First-principles data

| Formula | System | Theory | Remark | log10 of the Ru(0001)/Ta$_{2}$O$_{5}$ uptake rate ratio at 150 °C |
|---|---|---|---|---|
| bare Ru(0001) as against amorphous Ta$_{2}$O$_{5}$ with 4.7 × 10¹⁴ OH/cm² | initial uptake of (ethylcyclopentadienyl)(pyrrolyl)ruthenium with no inhibitor, precursor at 10 Pa | transition-state theory on rev-vdW-DF2//r2SCAN+rVV10 (no better than guessing on published processes) | this method missed its lab check on sticking probabilities; first steps on ideal surfaces, not a film's selectivity; one patch of a glass that a learned potential made; the slab has a lower form; this approach missed its lab check on selectivity; uptake on Ru(0001) may be too high; uptake on Ta2O5 may be too high | 0.0 |